Calculated properties

| Formula | Space group | Case | Functional | Remark | Smallest-magnitude principal value of the ⁶⁷Zn hyperfine tensor [MHz] | ⁶⁷Zn principal hyperfine coupling constant (intermediate in magnitude) [MHz] | ⁶⁷Zn principal hyperfine coupling constant (largest in magnitude) [MHz] |
|---|---|---|---|---|---|---|---|
| wurtzite ZnO | P6₃mc, #186 | Mn substitutional on Zn (Mn_Zn), charge +1, spin 2, about Cs symmetry, nucleus: Zn with 4 O at 1.95 to 2.02 Å, 3.26 Å from the atom with the most spin, mean of 2 alike | HSE06 | the isotropic part lacks core polarization | 1.44 | 1.54 | 2.08 |